Computed values

| compound | theory | shortest distance across [Å] | interface dipole [eV] |
|---|---|---|---|
| monoclinic Al2O3(100) on ZnCr2O4(100) | r²SCAN+rVV10 | 1.89 | 0.520 |